fluorinated m-HfO₂(001) with 7.6 bridging F/nm², surface O atom (bonded to 2 Hf, and to Ti of the adsorbate; 0.2 Å below the adsorbate-free surface's top heavy atom) beside intact adsorbed TiCl4, surface concentration Γ = 0.95 nm⁻²
functional: r2SCAN on r2SCAN+rVV10 geometries
remark: one of several forms of this termination; the surface is metastable, as it has a lower form
Bader charge on O in the ground state: -1.23 e
Q_Bader of O (final state, incl. core-hole charge): -0.77 e

bare, unpassivated (1̄11) surface of the monoclinic polymorph of ZrO₂, surface O atom (bonded to 3 Zr, and to O of the adsorbate; 0.6 Å below the adsorbate-free surface's top heavy atom) beside adsorbed atomic O, surface concentration Γ = 0.75 nm⁻²
functional: r2SCAN on r2SCAN+rVV10 geometries
remark: less sure, as electrons probably drifted into a level that the hole pulls down
Q_Bader of O (final state, incl. core-hole charge): -0.46 e

low quartz (silica), Al_{Si}–S_{O} complex, charge state +3
functional: DFT (r2SCAN)
QTAIM charge of a single O atom 1.3 Å away from the defect centre: -1.38 e
QTAIM charge of a single O atom 1.7 Å away from the defect centre: -1.35 e
QTAIM charge of a single O atom 2.1 Å away from the defect centre: -1.60 e
QTAIM charge of a single Si atom 3.0 Å away from the defect centre: 3.22 e
QTAIM charge of a single Si atom 3.2 Å away from the defect centre: 3.22 e
QTAIM charge of a single Si atom 3.3 Å away from the defect centre: 3.10 e